DFT results

Zr4ZnIn (space group C2/m), (100) surface, 14.6 Å film; HSE; electronic density of states near the Fermi level (within about 0.2 eV): 0.644 states/eV per atom
(001) rock salt PuSb surface, film 12.3 angstroms in thickness; WC; electronic density of states near the Fermi level (within about 0.2 eV): 4.890 states/eV per atom; spin polarisation in the vicinity of the Fermi level: 96.80 %; maximum spin magnetic moment on a single atom: 4.955 Bohr magnetons